DFT results

r²SCAN ΔSCF on r²SCAN+rVV10 geometries gives a surface Al atom (bonded to 3 O, and to F of the adsorbate; 0.5 Å above the adsorbate-free surface's top heavy atom) beside reacted MoF6 (split into F4Mo (on Al and O) and 2 × F (on Al)) on bare, unpassivated (0001) surface of the α polymorph of Al2O3 (surface coverage 0.73 nm⁻²) (remark: its lab check passed, but had no case like this; other products may be lower) a core-level Al 2p3/2 binding-energy shift (relative to the substrate's own line) of -0.25 eV, an initial-state part of the Al 2p3/2 shift (relative to the substrate's own line) of -0.79 eV and a final-state (screening) part of the Al 2p3/2 shift (relative to the substrate's own line) of 0.54 eV.